Simulation summary

| Compound | Space group | System | Method | Remark | Result |
|---|---|---|---|---|---|
| beta-Ga2O3 | C2/m | F on O's site next to Fe on Ga's site, charge +1, spin 5/2, on the O site with 3 Ga at a mean 1.91 Å and the Ga site with 6 O at a mean 2.00 Å, about C1 symmetry, nucleus: O with 3 Ga at 1.87 to 2.12 Å and 1 Fe at 1.98 Å, 1.98 Å from the atom with the most spin | r2SCAN on HSE06 geometries | in a test radical the isotropic part was over 25% off the all-electron value | Fermi contact hyperfine coupling a_iso of ¹⁷O -14.6 MHz; ¹⁷O anisotropic HFCC A_aniso (A∥ = A_iso + 2A_aniso) -3.72 MHz |
| alpha-quartz silicon dioxide | - | Re_Si center, charge +1, spin 1, about C2 symmetry, nucleus: O with 2 Si at 1.60 to 1.62 Å, 3.99 Å from the atom with the most spin, mean of 2 alike | PBEsol on HSE06 geometries | - | Fermi contact hyperfine coupling a_iso of ¹⁷O -0.42 MHz; ¹⁷O anisotropic HFCC A_aniso (A∥ = A_iso + 2A_aniso) -0.39 MHz; e²qQ/h for ¹⁷O -5.13 MHz; Voronoi spin population of the atom 0.003 electrons |
| α-Al2O3 | R-3c | Ga on Al's site next to Mg on Al's site, charge +2, spin 3/2, about C1 symmetry, nucleus: O with 4 Al at 1.87 to 2.02 Å, 4.59 Å from the atom with the most spin | r2SCAN on HSE06 geometries | in a test radical the isotropic part was over 25% off the all-electron value | Fermi contact hyperfine coupling a_iso of ¹⁷O -8.39 MHz; ¹⁷O anisotropic HFCC A_aniso (A∥ = A_iso + 2A_aniso) -8.41 MHz |
| rutile GeO2 | P42/mnm | F on O's site next to a vacancy of O, charge 0, spin 1/2, about C2v symmetry, nucleus: O with 3 Ge at 1.87 to 1.92 Å, 3.48 Å from the atom with the most spin, mean of 4 alike | DD-PBE0 on HSE06 geometries | - | Fermi contact hyperfine coupling a_iso of ¹⁷O -2.44 MHz; ¹⁷O anisotropic HFCC A_aniso (A∥ = A_iso + 2A_aniso) -0.22 MHz; e²qQ/h for ¹⁷O 7.96 MHz; Voronoi spin population of the atom 0.001 electrons |
| HfO2 | Pca21 | Zr on Hf's site next to interstitial O, charge +1, spin 1/2, about C1 symmetry, nucleus: O with 3 Hf at 2.12 to 2.21 Å and 1 Zr at 2.30 Å, 2.55 Å from the atom with the most spin | r2SCAN on HSE06 geometries | this charge is never the stable one; the electron may be partly the host's own; in a test radical the isotropic part was over 25% off the all-electron value | Fermi contact hyperfine coupling a_iso of ¹⁷O -4.57 MHz; ¹⁷O anisotropic HFCC A_aniso (A∥ = A_iso + 2A_aniso) -3.47 MHz |
| monoclinic ZrO2 | P21/c | Ir on Zr's site, charge +2, spin 3/2, about C1 symmetry, nucleus: O with 1 Ir at 1.93 Å and 2 Zr at 2.14 Å, 1.93 Å from the atom with the most spin | DD-PBE0 on HSE06 geometries | - | Fermi contact hyperfine coupling a_iso of ¹⁷O -4.08 MHz; ¹⁷O anisotropic HFCC A_aniso (A∥ = A_iso + 2A_aniso) -5.47 MHz; e²qQ/h for ¹⁷O -5.30 MHz; Voronoi spin population of the atom 0.124 electrons |
| rutile stannic oxide | P4_2/mnm | Zn_Sn-Sb_Sn pair, charge +1, spin 1, about C1 symmetry, nucleus: O with 2 Sn at 2.14 to 2.16 Å and 1 Zn at 2.29 Å, with the most spin | r2SCAN on HSE06 geometries | in a test radical the isotropic part was over 25% off the all-electron value | Fermi contact hyperfine coupling a_iso of ¹⁷O -48.9 MHz; ¹⁷O anisotropic HFCC A_aniso (A∥ = A_iso + 2A_aniso) -61.3 MHz |
| hexagonal La2O3 | P-3m1 | Ti on La's site, charge +2, spin 1/2, about Cs symmetry, nucleus: O with 5 La at 2.67 to 2.81 Å and 4 O at 2.96 to 2.97 Å, with the most spin | PBEsol on HSE06 geometries | - | Fermi contact hyperfine coupling a_iso of ¹⁷O -20.7 MHz; ¹⁷O anisotropic HFCC A_aniso (A∥ = A_iso + 2A_aniso) -82.7 MHz; e²qQ/h for ¹⁷O -9.76 MHz; Voronoi spin population of the atom 0.592 electrons |
| cubic yttrium(III) oxide | - | H_i-Zr_Y pair, charge -1, spin 1/2, on the Y site with 6 O at a mean 2.28 Å, about C1 symmetry, nucleus: O with 1 Zr at 2.15 Å and 3 Y at 2.26 to 2.36 Å, 2.15 Å from the atom with the most spin | PBEsol on HSE06 geometries | - | Fermi contact hyperfine coupling a_iso of ¹⁷O -7.30 MHz; ¹⁷O anisotropic HFCC A_aniso (A∥ = A_iso + 2A_aniso) -3.14 MHz; e²qQ/h for ¹⁷O -0.67 MHz; Voronoi spin population of the atom 0.054 electrons |
| h-boron nitride | - | O_N-N_B pair, at the measured lattice, charge 0, spin 1/2, about Cs symmetry, nucleus: O with 2 B at 1.37 Å, part of the defect, 2.3 Å from the atom with the most spin | DD-PBE0 on HSE06 geometries | - | Fermi contact hyperfine coupling a_iso of ¹⁷O -24.3 MHz; ¹⁷O anisotropic HFCC A_aniso (A∥ = A_iso + 2A_aniso) -4.35 MHz; e²qQ/h for ¹⁷O 6.03 MHz; Voronoi spin population of the atom 0.023 electrons |
| MgO (magnesia) | - | Va_O-Ga_Mg pair, charge 0, spin 1/2, about C4v symmetry, nucleus: O with 6 Mg at 2.10 to 2.11 Å, 4.51 Å from the atom with the most spin, mean of 4 alike | DD-PBE0 on HSE06 geometries | - | Fermi contact hyperfine coupling a_iso of ¹⁷O -28.5 MHz; ¹⁷O anisotropic HFCC A_aniso (A∥ = A_iso + 2A_aniso) -2.99 MHz; Voronoi spin population of the atom 0.023 electrons |
| HfZrO4 (HZO) | Pc | H_i-Ti_Hf pair, polar orthorhombic phase, Hf and Zr in alternate (001) planes, charge 0, spin 1/2, about C1 symmetry, nucleus: O with 1 Ti at 2.08 Å, 2 Zr at 2.13 to 2.24 Å and 1 Hf at 2.21 Å, 2.08 Å from the atom with the most spin | DFT-HSE06 | - | Fermi contact hyperfine coupling a_iso of ¹⁷O 2.74 MHz; ¹⁷O anisotropic HFCC A_aniso (A∥ = A_iso + 2A_aniso) -2.31 MHz; e²qQ/h for ¹⁷O -0.90 MHz; η 0.24; Voronoi spin population of the atom 0.017 electrons; spin-up minus spin-down p occupation in the atom's PAW sphere 0.002 electrons |